Relaxed structures from a DFT study of interstitial H in amorphous In-Ga-Sn-Zn oxide (In:Ga:Sn:Zn = 2:1:1:2)

They can include metastable forms and reference structures, such as a clean host or a free molecule. Learned potentials proposed many of the starting structures, and made any amorphous part.

A periodic cell (Ga10HIn20O85Sn10Zn20, charge -1), relaxed in r2SCAN:
146
Lattice="12.2113 0 0 0 12.2113 0 0 0 12.2113" pbc="T T T"
O 0.608 10.877 0.031
Zn 10.617 2.438 0.063
O 1.91 8.059 0.142
O 4.786 8.273 0.155
Sn 6.162 9.744 0.205
Zn 8.214 0.341 0.496
O 4.91 2.216 0.482
In 5.852 6.433 0.53
O 1.501 5.404 0.671
Sn 1.388 0.431 0.768
Zn 6.809 3.117 0.785
O 7.803 10.765 1.001
In 10.835 10.77 1.028
O 5.156 11.355 1.065
O 8.28 2.055 1.421
Ga 2.556 6.838 1.431
Zn 1.614 9.633 1.388
O 11.511 3.407 1.499
In 9.037 5.345 1.519
O 9.021 7.524 1.541
O 6.816 4.887 1.734
O 11.944 8.949 1.661
O 1.924 2.007 1.916
O 6.578 8.544 1.863
Ga 0.166 4.996 2.037
O 4.271 6.32 1.972
O 2.25 11.332 2.202
O 12.064 0.159 2.311
In 3.883 2.347 2.379
O 10.867 5.92 2.565
O 2.828 8.553 2.647
Zn 4.092 11.254 2.704
O 1.419 6.285 2.883
In 10.557 8.087 2.959
In 7.421 10.253 2.974
O 9.814 10.275 2.964
In 12.122 2.204 3.101
In 4.915 8.034 3.061
Sn 8.339 2.163 3.449
O 6.3 2.616 3.437
O 8.89 4.133 3.477
O 7.96 0.075 3.619
O 4.337 0.755 3.631
O 3.948 4.013 3.594
O 5.235 10.02 3.646
In 5.962 4.76 3.752
O 0.271 4.187 3.89
Ga 1.675 7.864 3.888
O 10.203 1.508 3.962
In 1.161 11.785 4.111
O 6.227 6.824 4.28
In 2.251 4.883 4.38
O 0.079 8.506 4.394
Sn 9.837 11.735 4.381
O 9.48 7.113 4.494
In 10.422 5.145 4.636
O 1.189 1.635 4.719
O 7.684 9.439 4.866
Sn 5.704 1.284 4.983
O 2.778 6.874 4.977
Ga 7.803 7.629 4.965
O 2.63 10.721 5.066
O 11.595 11.364 5.234
Zn 4.581 10.328 5.406
O 7.57 1.866 5.609
O 6.064 4.422 5.896
O 5.83 11.714 5.978
O 11.58 6.054 6.194
O 9.041 11.501 6.231
O 2.361 4.002 6.324
In 12.181 8.111 6.405
O 4.6 1.951 6.531
H 9.52 2.211 6.529
O 9.336 4.625 6.485
Zn 7.38 10.415 6.532
Zn 7.66 3.601 6.627
Sn 1.47 2.148 6.666
Zn 3.288 7.483 6.697
O 7.762 7.257 6.773
Zn 6.286 6.094 6.89
O 3.837 9.286 6.895
Ga 2.409 10.706 6.925
O 1.359 0.169 6.957
Zn 4.347 3.877 6.989
Ga 8.692 0.876 7.118
Zn 0.78 5.129 7.167
O 4.401 6.106 7.344
O 0.844 9.785 7.364
In 11.643 11.443 7.433
O 12.206 3.339 7.463
In 9.584 6.488 7.543
O 1.468 6.997 7.571
O 10.536 8.334 7.569
Zn 5.282 0.506 7.728
O 10.383 0.881 8.144
In 10.196 3.168 8.126
O 3.745 11.517 8.152
O 7.244 0.48 8.289
O 6.756 9.838 8.263
O 2.141 2.208 8.611
O 8.036 3.198 8.603
Zn 4.672 9.746 8.702
O 4.578 4.082 8.943
O 6.73 6.051 8.971
O 10.444 10.726 9.099
O 9.896 5.13 9.193
Ga 1.568 7.851 9.18
Zn 7.105 8.103 9.225
Sn 4.678 6.073 9.36
Ga 10.501 8.945 9.371
In 2.623 0.393 9.486
O 0.618 11.925 9.483
O 4.994 8.016 9.581
Zn 7.157 1.852 9.727
O 9.119 7.736 9.655
O 2.517 9.377 9.683
Zn 7.092 11.082 9.721
O 4.732 1.419 9.936
O 2.649 6.512 10.037
O 0.024 8.425 10.019
O 10.829 2.568 10.125
In 0.745 2.771 10.055
In 10.907 0.332 10.201
In 7.927 4.792 10.16
O 0.319 4.838 10.269
Zn 0.897 10.26 10.422
O 5.269 10.706 10.672
Sn 4.561 3.309 10.789
Ga 10.799 5.136 10.833
O 6.64 3.333 11.031
O 7.457 9.103 11.042
O 7.061 0.425 11.109
O 2.585 3.487 11.053
Ga 1.928 5.21 11.14
Zn 3.5 8.477 11.056
O 4.7 5.33 11.322
O 2.94 0.225 11.589
Sn 4.996 0.285 11.644
O 10.345 9.402 11.643
O 0.303 1.493 11.672
O 7.695 6.288 11.717
O 10.738 6.659 11.811
Sn 8.99 7.912 11.762
O 9.51 4.211 11.898
O 10.104 0.336 12.144
Zn 12.06 8.047 12.072

A periodic cell (Ga10HIn20O85Sn10Zn20, charge -1), relaxed in HSE06:
146
Lattice="12.2113 0 0 0 12.2113 0 0 0 12.2113" pbc="T T T"
Zn 10.636 2.434 0.061
O 0.62 10.873 0.054
O 1.929 8.065 0.164
O 4.823 8.279 0.162
Sn 6.172 9.764 0.21
Zn 8.224 0.35 0.47
O 4.912 2.229 0.48
In 5.867 6.426 0.509
O 1.494 5.414 0.657
Sn 1.398 0.418 0.782
Zn 6.817 3.128 0.78
O 7.769 10.802 1.017
In 10.853 10.772 1.036
O 5.13 11.355 1.043
O 8.278 2.055 1.421
Ga 2.565 6.824 1.431
Zn 1.621 9.62 1.425
O 11.538 3.393 1.503
In 9.055 5.339 1.524
O 9.029 7.497 1.526
O 6.83 4.899 1.736
O 11.944 8.948 1.682
O 1.943 1.979 1.932
O 4.291 6.333 1.947
O 6.603 8.582 1.866
Ga 0.175 4.984 2.036
O 2.249 11.326 2.22
O 12.077 0.162 2.316
In 3.888 2.352 2.366
O 10.887 5.921 2.557
O 2.824 8.515 2.691
Zn 4.1 11.28 2.703
O 1.449 6.235 2.873
In 10.547 8.082 2.949
In 4.935 8.051 3.012
In 7.412 10.276 2.981
O 9.816 10.295 2.958
In 12.12 2.2 3.105
Sn 8.357 2.168 3.435
O 6.342 2.646 3.463
O 8.943 4.116 3.45
O 7.958 0.086 3.628
O 4.401 0.784 3.604
O 3.949 4.019 3.568
O 5.221 10.017 3.639
In 5.951 4.771 3.748
O 10.201 1.494 3.948
O 0.271 4.175 3.891
Ga 1.649 7.797 3.89
In 1.143 11.797 4.112
O 6.214 6.829 4.251
In 2.245 4.833 4.386
O 0.07 8.468 4.4
Sn 9.83 11.738 4.378
O 9.461 7.1 4.453
In 10.427 5.152 4.626
O 1.155 1.631 4.737
Ga 7.794 7.622 4.941
O 7.68 9.432 4.851
Sn 5.747 1.288 4.972
O 2.667 6.806 5.041
O 2.633 10.808 5.085
O 11.583 11.367 5.227
Zn 4.559 10.346 5.393
O 7.597 1.859 5.608
O 6.072 4.437 5.89
O 5.837 11.714 5.954
O 11.572 6.059 6.178
O 9.037 11.503 6.22
O 2.352 3.961 6.325
In 12.186 8.104 6.409
O 4.663 1.956 6.513
O 9.344 4.623 6.468
Zn 7.38 10.407 6.522
H 9.524 2.218 6.551
Zn 7.672 3.598 6.611
Sn 1.409 2.151 6.68
O 7.776 7.235 6.743
Zn 3.263 7.478 6.704
Zn 6.281 6.101 6.897
O 3.804 9.293 6.879
Ga 2.391 10.726 6.928
O 1.323 0.186 6.983
Zn 4.354 3.863 6.991
Ga 8.691 0.869 7.121
Zn 0.77 5.132 7.15
O 0.828 9.798 7.339
O 12.165 3.35 7.418
O 4.398 6.122 7.357
In 11.634 11.44 7.424
In 9.587 6.467 7.515
O 1.441 7.003 7.601
O 10.548 8.292 7.578
Zn 5.278 0.486 7.692
O 10.375 0.855 8.149
In 10.191 3.155 8.144
O 3.726 11.528 8.154
O 7.238 0.481 8.286
O 6.737 9.834 8.256
O 2.083 2.209 8.624
O 8.04 3.208 8.608
Zn 4.65 9.728 8.685
O 4.569 4.091 8.949
O 6.72 6.06 8.97
O 10.483 10.706 9.098
O 9.886 5.132 9.19
Ga 1.567 7.846 9.207
Zn 7.1 8.117 9.258
Sn 4.677 6.074 9.359
Ga 10.514 8.927 9.36
In 2.622 0.412 9.488
O 0.632 11.934 9.515
O 4.983 8.009 9.591
Zn 7.14 1.863 9.719
O 9.118 7.755 9.671
O 2.521 9.365 9.693
Zn 7.06 11.098 9.706
O 4.718 1.438 9.953
O 2.649 6.506 10.045
O 0.028 8.435 10.035
O 10.845 2.537 10.121
In 0.751 2.758 10.114
In 7.919 4.805 10.147
In 10.916 0.315 10.194
O 0.31 4.814 10.283
Zn 0.91 10.265 10.435
O 5.277 10.719 10.677
Sn 4.566 3.321 10.792
Ga 10.792 5.153 10.828
O 6.638 3.353 11.024
O 7.04 0.446 11.108
O 2.599 3.498 11.058
Ga 1.921 5.207 11.135
Zn 3.513 8.468 11.073
O 7.463 9.105 11.067
O 4.715 5.335 11.309
O 2.938 0.238 11.587
Sn 4.989 0.293 11.64
O 0.314 1.491 11.709
O 7.696 6.294 11.695
O 10.339 9.406 11.684
O 10.741 6.677 11.789
Sn 8.996 7.914 11.762
O 9.531 4.223 11.907
O 10.117 0.319 12.128
Zn 12.055 8.065 12.087
